Simulation summary

The neutral C<sub>i</sub> defect in VW (space group Fd-3m) (32-atom cell) was studied in DFT-HSE06, where its density of states within about 0.4 eV of the Fermi level equals 0.679 states/eV per atom.

Within HSE06+D3(BJ), a neutral W vacancy (site 2 of 2) in VW2TaS8 (space group P3m1) (36-atom cell) is found to have a density of states within about 0.4 eV of the Fermi level of 0.104 states/eV per atom, a spin polarisation near the Fermi level of -10.67 % and a largest spin moment on one atom of 1.177 μB.

The Fe<sub>Ga</sub> defect (site 4 of 6) in Ga<sub>6</sub>N<sub>3</sub>As<sub>2</sub>Sb (space group Cm) (1 in 18) was studied in DFT-PBEsol, where its density of states within about 0.4 eV of the Fermi level equals 0.147 states/eV per atom, its spin polarisation near the Fermi level equals -39.37 %, its net spin moment of the cell equals 3.564 μB and its largest spin moment on one atom equals 2.837 μB.

The neutral Ag<sub>Ca</sub> defect in CaAg<sub>2</sub>Si<sub>2</sub> (space group I4/mmm) (25-atom cell) was studied in DFT-HSE06, where its density of states within about 0.4 eV of the Fermi level equals 0.275 states/eV per atom.

The O<sub>N</sub> defect in GaAlNP (space group P-4m2) (1 in 8) was studied in r²SCAN+rVV10, where its density of states within about 0.4 eV of the Fermi level equals 0.061 states/eV per atom.

The Bi<sub>Sn</sub> defect in Zr<sub>5</sub>BSn<sub>3</sub> (space group P6<sub>3</sub>/mcm) (1 in 12) was studied in DFT (LDA), where its density of states within about 0.4 eV of the Fermi level equals 0.607 states/eV per atom.

The P<sub>O</sub> defect in Ru<sub>4</sub>Cu<sub>3</sub>O<sub>12</sub> (space group Im-3) (1 in 24) was studied in DFT-PBEsol, where its density of states within about 0.4 eV of the Fermi level equals 0.660 states/eV per atom.

Hf<sub>2</sub>ZrAl (space group P4/mmm) was studied in optPBE-vdW, where its density of states within about 0.4 eV of the Fermi level equals 0.819 states/eV per atom.